| crystal | symmetry | functional | bulk modulus B0 [GPa] |
|---|---|---|---|
| GeSn4S5 | R-3m | MACE-MPA-0 (machine-learned potential) | 61 |